compound & symmetry & system & method & remark & result \\
\hline
OH⁻-induced Si–Si cleavage of SiH$_2$(OH)-SiH$_2$SiH$_3$ in water (cluster model for Si) & - & plus 3 explicit H2O, etchant conc. 1 M, proceeding associatively & PBE0-D3(BJ)/SMD//B3LYP-D4 & this method missed its lab check & effective activation Gibbs energy at 25 °C (maximum rise above the lowest preceding minimum, reactants included) 52.7 kJ/mol; log10(k$_{Eyring}$/s⁻¹) per bond at 25 °C with 1 mol/L etchant 3.6 \\
the gas-phase dissociative ionization e⁻ + Cu(acac)(NH3) → Cu(acac)⁺ + NH3 + 2 e⁻ & - & acac: acetylacetonato & ωB97M-V//ωB97X-D3(BJ) & not checked against measurements; the double hybrid and the other functionals disagree & 0 K thermochemical threshold energy 8.89 eV \\
wurtzite AlN & P6$_3$mc & P$_{\mathrm{N}}$, charge +1, spin 1/2, about C3v symmetry, nucleus: Al with 3 N at 1.85 to 1.88 Å and 1 P at 2.22 Å, 2.22 Å from the atom with the most spin, mean of 3 alike & DD-PBE0 on HSE06 geometries & - & quadrupole coupling constant C$_Q$(²⁷Al) 6.33 MHz; atomic spin population (Voronoi partitioning) 0.009 electrons \\
amorphous Al$_2$O$_3$ with a surface fluorine density of 7.2 nm⁻² & - & surface Al atom (bonded to F and 4 O, and to N of the adsorbate; 1.7 Å below the adsorbate-free surface's top heavy atom) beside intact adsorbed pyridine, surface coverage 0.90 nm⁻² & r²SCAN on r²SCAN+rVV10 geometries & one small patch, and a learned potential made the glass; the surface is metastable, as it has a lower form & Bader charge on Al in the ground state 2.52 e; Bader charge of Al with the core hole (hole charge included) 2.95 e \\
zinc blende GaN doped with 25% Sc on the cation sites & - & zero stress, one Ga$_{36}$Sc$_{12}$N$_{48}$ special quasirandom structure (SQS) & HSE06 on r²SCAN+rVV10 geometries & not checked against measurements & valence-band maximum relative to that of the wurtzite phase, aligned at the anions -0.23 eV; LUMO level relative to the wurtzite phase's LUMO, aligned at the anions 0.01 eV \\
otherwise clean Si(001)-2×1 with one Sb atom at the nearest like top-layer site not bonded to the site & - & reaction Cl* + H* → HCl(g) (recombinative desorption) at the two atoms of one dimer (Si-Cl and Si-H), periodic surface cell, 2.36 nm² & transition-state theory on r²SCAN+rVV10 & this method missed its lab check on barriers; the products lie above the transition state; the saddle may be that of another motion & log10(k/s⁻¹) at 400 °C -5.5; log10(k/s⁻¹) at 600 °C -0.9; log10(k/s⁻¹) at 800 °C 2.1; log10(k/s⁻¹) at 1000 °C 4.1 \\
SiH$_3$SiH$_2$ adsorbed on a (111) rhodium surface already carrying 1.9 acetylacetonate groups per square nanometer & - & 1.57 nm² cell, acac: acetylacetonate & r²SCAN+rVV10//rev-vdW-DF2 & the same calculation in rev-vdW-DF2 missed its lab check on clean surfaces; a bond is so stretched that an adsorbate may be little more than its pieces; an adsorbed state may be short-lived; the slab's lower magnetic state isn't used & energy of formation from SiH$_4$(g) and H$_2$(g) -4.51 eV \\
interstitial C at the asymmetric 22° grain boundary (10 -9 -1 7)/(5 -11 6 7) in hcp Ru & - & site ranked 9 of 101 from the most stable by a learned potential, 0.84 solute atoms per nm² & RPBE & not checked against measurements; it moved off that site as it relaxed & segregation energy vs. lowest-energy bulk site in Ru (E$_{seg}$ < 0: bound) -1.38 eV \\
InGaZnO$_4$ in the amorphous state & - & Zn atom (with a share of the trapped electrons; neighbours O at 1.92, 2.08 and 2.19 Å; nearest metal Ga at 2.41 Å; 2.47 Å from the defect) at interstitial H (charge -1; as a hydroxyl; nearest metals Zn at 2.5 Å, Zn at 2.6 Å, In at 2.6 Å, In at 2.8 Å and Ga at 2.9 Å) & r2SCAN & a learned potential made the glass; metals trap two of the electrons, and in HSE06 such forms are almost never as stable as charge +1; includes a lasting rearrangement of the glass & increase in s-electron count within the atomic sphere relative to the same atom without the defect 0.10 \\
a-In–Ga–Zn–O with cation ratio In:Ga:Zn = 10:1:1 & - & O atom (bonded to 2 In and 2 Zn; 3.89 Å from the defect) at interstitial H (charge -1; as H on metal; nearest metals In at 2.0 Å, In at 2.0 Å, In at 2.5 Å, In at 3.0 Å and Zn at 3.1 Å) & r2SCAN & not checked against measurements; a learned potential made the glass; usually not the lowest form at this charge; without the cell's charged background, about 0.2 eV higher per unit of positive charge; with the core hole its sign may differ & O 1s BE shift (initial state only) vs. mean O BE of the defect-free film 0.20 eV; change in the atom's initial-state O 1s binding energy on introducing the defect 0.02 eV \\
RuAl(211) surface & Pm-3m & Al atom 1.16 Å beneath the outermost atom of a relaxed 1×1 slab, Ru–Al-terminated on both sides, thickness 15.8 Å, interlayer spacing 1.22 Å at the cleavage plane & r2SCAN & r2SCAN probably overstates the clean faces' magnetism & outward relaxation relative to the bulk-terminated position -0.04 Å; in-plane shift Δr$_∥$ from the bulk lattice site 0.11 Å; net Bader charge 1.91 e; d$_{min}$(Al-Ru) 2.544 Å; atomic magnetic moment 0.01 Bohr magnetons \\
HfZrO$_4$ & Cmmm & Si$_{\mathrm{i}}$ & DD-RSH-CAM & a lower state may be missing; a further charge may be stable; this method missed its lab check & highest stable defect charge state 4 e; lowest charge state that is stable -4 e \\
O diffusion along the coincidence interface of Cu(111) with N-terminated TiN(111) & - & matched at 4:3 surface cells, rotated by 30°, TiN strained by -2.4% and -2.4% & PBEsol & the same calculation in r2SCAN missed its lab check; an idealized interface & Q along [-101] (formation + migration) 0.80 eV; Q along [1-21] (formation + migration) 0.80 eV; activation energy in the easiest direction minus the bulk value 0.22 eV; minimum Q$_{gb}$ plus segregation energy, relative to lattice diffusion -0.13 eV \\
bare C54-TiSi$_2$(001) slab & - & reaction MoO2Cl2 → MoO2Cl* + Cl* at a full inhibitor layer of butanethiol (bound by BuSH → C4H9S* + H*; 5.1 per nm²), less one molecule per cell,, surface cell area 1.57 nm², p = 10 Pa & transition-state theory on optB88-vdW//r²SCAN+rVV10 & not checked against measurements; from a constrained structure, not a true saddle; the slab has a lower form; with estimated vibrations & lg(r$_f$ / s⁻¹) per site, reverse reaction excluded, T = 400 °C 4.2 \\
a-In–Ga–Zn–O with cation ratio In:Ga:Zn = 1:1:4 & - & Ga atom (bonded to 4 O; 2.74 Å from the defect) at an O vacancy holding one H (charge -1; as H on metal; the missing O was bonded to 1 Ga and 2 Zn; nearest metals Zn at 1.6 Å, Zn at 1.7 Å, Zn at 2.1 Å, Zn at 2.2 Å and Zn at 3.3 Å) & LAK on r²SCAN geometries & such values missed their lab check; a learned potential made the glass; it may ionize in a larger cell; metals trap two of the electrons, and in HSE06 such forms are almost never as stable as charge +1; includes a lasting rearrangement of the glass & nuclear quadrupole coupling constant C_Q of ⁷¹Ga 8.9 MHz \\
Ge_Al defect 4.9 Å beneath the Al/Sc-terminated (111) surface of Al$_3$Sc & - & - & r²SCAN+rVV10 on rescaled rev-vdW-DF2 geometries & the same calculation in rev-vdW-DF2 missed its lab check on pure metals & substitutional energy of Ge at the Al site (μ_Ge and μ_Al from the pure solids) 0.04 eV \\
AuAl$_2$ & Fm-3m & decohesion between adjacent (100) planes, CaF2-type & r2SCAN & this method missed its lab check; leaves out plastic flow and lattice trapping & ideally brittle (Griffith) mode I toughness, minimised over crack front orientation 0.61 MPa m^0.5; mode I critical stress intensity factor from the Griffith criterion, maximized over crack-front directions 0.63 MPa m^0.5 \\
surface of amorphous HfO$_2$, initially clean, with HF adsorbed at an areal density of 15.1 nm⁻² & - & 1.20 nm^2 surface supercell & r²SCAN+rVV10 & a rebuilt layer, which a real surface needn't reach; from a provisional projection; one patch of a glass that a learned potential made & initial-state average ICOHP of the back bonds to Hf left unbroken, for surface O that gains 1 added H neighbors -5.47 eV; post-modification mean ICOHP of surviving back bonds to Hf at surface O bonded to 1 added H -4.00 eV \\
otherwise H-covered Si(001)-2×1 & - & band of the Si-H stretch of SiH bonded to Cl and two Si (one mode per cell) at the reacting site before the step Cl* + H* → HCl(g) (with one atom from each of two neighbouring top atoms that aren't dimerised (SiH-Cl and SiH-H); each site atom also has an outer H), 2.4 nm² cell & rev-vdW-DF2 & - & average interatomic distance in the bonds that stretch 1.503 Å \\
gaseous SiCl(OMe)3 & - & name: chlorotrimethoxysilane & ωB97M-V without VV10//ωB97X-D3(BJ) & not checked against measurements & isotropic static electronic polarizability 12.7 Å3 \\
monoclinic (P21/c) ZrO2 with Ce on 12.5% of the cation sites & - & stress-free, one quasi-random Zr28Ce4O64 cell & HSE06 on r²SCAN+rVV10 geometries & not checked against measurements & theoretical bandgap energy (counting any defect levels) 3.95 eV \\
TiN(111) with a full monolayer of O at the next-layer N lattice sites and 1/3 ML H bonded to O & - & reaction O-H* + MoOF4 → O-MoOF3* + HF, simulation cell cross-section 0.93 nm² & r²SCAN+rVV10 & - & H–F separation at the saddle point for the bond that forms 1.17 Å; Mo–O separation at the saddle point for the bond that forms 2.21 Å; d$_{TS}$(O–H) of the bond cleaved in the reaction 1.17 Å; d$_{TS}$(Mo–F) of the bond cleaved in the reaction 2.13 Å; lower bound on ν$_{imag}$ of the transition state 315 1/cm; ZPE(TS) − ZPE(separated reactants) -0.13 eV \\
β-Ga2O3 (C2/m) with B on 8.33% of the Ga sites (3.2×10²¹ cm⁻³) & - & periodic array of neutral dopants, site beside 4 O, at the undoped r2SCAN lattice, no spin-orbit coupling & r2SCAN & not checked against measurements & conduction band velocity normalized to the undoped band's at the level one electron per dopant would reach (corrected for the dopant array's band folding) 0.97; spectral weight retained by the unfolded CB at the energy that one electron per dopant would fill it to 88 %; B character of the CB (at E$_F$ for 1 e⁻ per dopant) 1.0 %; projection of the pristine host conduction band onto the atom the dopant replaces, at the Fermi energy assuming one electron per dopant 3.6 % \\
Al(CH$_3$CH(CH$_2$)CH$_3$)3Cl* on IrAl(110) with mixed Al/Ir termination & - & - & rev-vdW-DF2 & a bond is so stretched that an adsorbate may be little more than its pieces & shortest C–Ir bond length between adsorbate and surface 2.21 Å; shortest Cl–Ir bond length between adsorbate and surface 2.57 Å; d(Al–C) in the adsorbate 1.97 Å; maximum C-C bond length within the adsorbate 1.55 Å; d(Al–Cl) in the adsorbate 2.25 Å \\
calcium-doped ZrO$_2$, antipolar orthorhombic phase (Pbca), 3.12% of cation sites doped, 1.56% of oxygen sites vacant as compensation & - & 0% biaxial strain relative to the polar phase's (111) plane, lowest-energy orientation for this phase, one Zr$_{31}$CaO$_{63}$ SQS cell & r2SCAN & not checked against measurements & theoretical bandgap energy (counting any defect levels) 4.13 eV \\
the gas-phase abstraction RuOF4 + SiCl3 → RuOF3 + SiCl3F & - & - & PW6B95-D3(BJ)//ωB97X-D3(BJ) & the same calculation in ωB97M-V missed its lab check on transition metals' reaction enthalpies & enthalpy of reaction at 298 K -355.8 kJ/mol \\
gaseous BH2F & - & name: fluoroborane & ωB97M-V//ωB97X-D3(BJ) & - & ΔE$_{relax}$ (cation, neutral geometry → cation geometry) -0.58 eV \\
an O vacancy near the interface of amorphous Al2O3 on amorphous InGaZn4O7 & - & 3.0 Å into the amorphous Al2O3 from interface 1, at a site bonded to 3 Al & HSE06 & one site in one model; one charge is only metastable; the defect moves or rebonds away from this site; includes a wider rearrangement of the stack; not converged with the cell's size; a lower structure may be missing; this method missed its lab check & thermodynamic charge-state transition energy (+2/+1) measured from the valence band top of amorphous InGaZn$_4$O$_7$ 4.89 eV; depth of the (+2/+1) defect level below the conduction band edge of amorphous InGaZn$_4$O$_7$ -2.42 eV; thermodynamic charge-state transition energy (+2/+1) measured from the valence band top of amorphous Al$_2$O$_3$ 4.91 eV; depth of the (+2/+1) defect level below the conduction band edge of amorphous Al$_2$O$_3$ 0.53 eV \\
gaseous HfHF⁺ & - & doublet, cation of: fluorohydridohafnium & ωB97X-D3(BJ) & - & harmonic frequency 1 of 3 (lowest to highest) 489 1/cm; harmonic frequency 2 of 3 (lowest to highest) 753 1/cm; harmonic frequency 3 of 3 (lowest to highest) 1903 1/cm \\
the aqueous cleavage of the Ge-O bond of Ge(GeH3)3-OH (a cluster model of germanium) by H3PO4 & - & 3 further explicit waters, etchant at 1 mol/L, an alternative to the lowest path found, direct path with no adduct & ωB97M-V/SMD//B3LYP-D4 & this method missed its lab check; rough, as a constrained structure stands in for a saddle & effective activation Gibbs energy at 25 °C (maximum rise above the lowest preceding minimum, reactants included) 60.3 kJ/mol \\
dissociative ionization of gaseous CrOCl$_2$ into CrOCl + Cl⁺ + 2 e⁻ by electron impact & - & - & PBE0-D3(BJ)//ωB97X-D3(BJ) & not checked against measurements & 0 K thermochemical threshold energy 16.55 eV \\
methylated a-SiO$_2$ (SiOCH model) with 2.8 Si-CH$_3$ and 1.4 OH per nm² & - & tricarbonyl(1,3-cyclohexadiene)ruthenium adsorbed on a full inhibitor layer of bis(dimethylamino)dimethylsilane (bound by SiMe2(NMe2)2 + H* → SiC4H12N* + C2H7N; 0.7 per nm²), simulation cell cross-section 1.45 nm² & transition-state theory on rev-vdW-DF2//r²SCAN+rVV10 & not checked against measurements; one patch of a glass that a learned potential made; the slab may have a lower form; with estimated vibrations & log10 of the molecular desorption rate constant in s⁻¹ at 150 °C 12.8 \\